* beta-InSe in P6$_{3}$/mmc, As$_\text{Se}$, 1-in-16 replacement: r2SCAN+D3(BJ)-ATM (remark: doubtful: it includes the strain energy of another functional's geometry) energy of substitution 1.77 eV
* nitratine (NaNO$_{3}$) in R$\bar{3}$c, Li$_\text{Na}$, 1-in-8 replacement: rSCAN (remark: doubtful: it includes the strain energy of another functional's geometry) energy of substitution -0.07 eV
* Zr$_{5}$Al$_{2}$C$_{3}$ in R$\bar{3}$m, B$_\text{C}$ (site 1 of 2), 1-in-9 replacement: PBEsol (remark: doubtful: it relaxed to a cell whose proportions differ from the given one's by over 8%) energy of substitution 1.28 eV
* sinoite (Si$_{2}$N$_{2}$O), F$_\text{O}$, 1-in-6 replacement: PBE+D3(BJ) (remark: doubtful: it includes the strain energy of another functional's geometry) energy of substitution 3.78 eV
* ScInAl2N4 in I-4, Sn substituting for In, under -1% of biaxial strain in the (001) plane, 1 in 4: PBE (remark: doubtful: it includes the strain energy of another functional's geometry) energy of substitution 1.54 eV
* Mg$_{4}$CdO$_{5}$ in I4/m, Cu$_\text{Cd}$, 1-in-4 replacement: PBE energy of substitution 0.88 eV
* Sc2Ge2S5 in P-3m1, Zr substituting for Sc, 1 in 8: rSCAN (remark: doubtful: it includes the strain energy of another functional's geometry) energy of substitution 1.37 eV
* ZrWCO in R3m, Nb$_\text{Zr}$, 1-in-7 replacement: r2SCAN (remark: doubtful: it includes the strain energy of another functional's geometry) energy of substitution 1.04 eV
* AsI$_{3}$, Cd$_\text{As}$ in a sheet, 1-in-8 replacement: PBEsol energy of substitution -0.03 eV
* Ge$_{2}$SiN$_{4}$ in Pm, Al$_\text{Ge}$ (site 3 of 4), 1-in-12 replacement: LDA (remark: doubtful: it includes the strain energy of another functional's geometry) energy of substitution -1.29 eV
* wurtzite BP, Si$_\text{P}$, 1-in-18 replacement: SCAN (remark: doubtful: it includes the strain energy of another functional's geometry) energy of substitution 1.85 eV
* AlVC2 in P3m1, W substituting for V (5-fold site), under +2% of biaxial strain in the (0001) plane (on the ordered crystal's own axes), 1 in 8: PBE (remark: doubtful: it includes the strain energy of another functional's geometry) energy of substitution 0.31 eV
* HfWO$_{4}$ in Cmmm, Mo$_\text{W}$, 1-in-4 replacement: PBEsol energy of substitution -0.75 eV
* orthorhombic GeS, P$_\text{S}$, 1-in-16 replacement: rev-vdW-DF2 energy of substitution 1.67 eV
* NaCuO2 in C2/m, Zn substituting for Cu, 1 in 6: PBE+D3(BJ) (remark: doubtful: it includes the strain energy of another functional's geometry) energy of substitution -0.47 eV
* BaPtSb in P-6m2, Pb substituting for Sb, 1 in 8: revPBE (remark: doubtful: it includes the strain energy of another functional's geometry) energy of substitution 1.16 eV
* CoNi3Si8 in C2/m, Zn substituting for Ni (site 2 of 2), 1 in 9: PET-OMat-S (machine-learned potential) energy of substitution 2.94 eV
* Ca$_{3}$CdO$_{4}$ in Cmmm, Cl$_\text{O}$ (next to 5 Ca and 1 Cd), 1-in-16 replacement: PBEsol energy of substitution 3.75 eV
* W$_{2}$SSe$_{3}$ in P3m1, Bi$_\text{S}$, 1-in-4 replacement: PBE (remark: doubtful: it includes the strain energy of another functional's geometry) energy of substitution 2.93 eV
* FePtNi$_{6}$ in Fm$\bar{3}$m, Co$_\text{Fe}$, 1-in-4 replacement: r2SCAN (remark: doubtful: it includes the strain energy of another functional's geometry) energy of substitution 0.36 eV
* ZrTi$_{2}$N$_{3}$ in C2/m, Nb$_\text{Zr}$, 1-in-5 replacement: PBE energy of substitution 1.12 eV
* WMoGeSi$_{3}$ in P4mm, Sb$_\text{Ge}$, 1-in-4 replacement: PET-OMat-S (machine-learned potential) energy of substitution 1.46 eV
* Sn$_{2}$S$_{3}$Se in R$\bar{3}$m, Bi$_\text{Se}$, 1-in-4 replacement: PBEsol+D3(BJ) (remark: doubtful: it includes the strain energy of another functional's geometry) energy of substitution 1.31 eV
* Cs$_{2}$LiIrC$_{6}$N$_{6}$ in Fm$\bar{3}$m, K$_\text{Cs}$, 1-in-4 replacement: r2SCAN (remark: doubtful: it includes the strain energy of another functional's geometry) energy of substitution 0.65 eV
* CeLaFe$_{2}$Si$_{2}$ in P4mm, Ba$_\text{La}$, 1-in-4 replacement: MACE-MPA-0 (machine-learned potential) energy of substitution 1.40 eV
* bcc Fe in Im-3m, Pt substituting for Fe, 1 in 32: PBE (remark: doubtful) energy of substitution -0.22 eV
* Co$_{3}$NiSi$_{4}$ in R3, Cu$_\text{Ni}$, 1-in-4 replacement: r2SCAN energy of substitution 1.49 eV
* NbWS$_{4}$ in P$\bar{6}$m2, Cl$_\text{S}$ (next to 3 W), 1-in-16 replacement: r2SCAN (remark: doubtful: it includes the strain energy of another functional's geometry) energy of substitution 0.89 eV
* zinc-blende AlAs in F-43m, Ga substituting for Al, 1 in 27: PBE energy of substitution 0.31 eV
* FeSi-type CoSi, Ge$_\text{Si}$, 1-in-16 replacement: PBE energy of substitution 0.99 eV
* Zr$_{2}$Ta$_{5}$C$_{7}$ in C2/m, P$_\text{C}$ (site 3 of 4), 1-in-21 replacement: PBEsol (remark: doubtful: it includes the strain energy of another functional's geometry) energy of substitution 1.52 eV
* wurtzite ZnS, Cd$_\text{Zn}$, 1-in-18 replacement: SCAN (remark: doubtful: it includes the strain energy of another functional's geometry) energy of substitution 0.52 eV